Computed values

With r²SCAN+rVV10, we obtain for As₂TeS₂ (space group C2) a formation energy of -0.06 eV per atom.
Calculations on HgAl2S4 (space group Fd-3m) with HSE yield a formation energy of -0.96 eV per atom.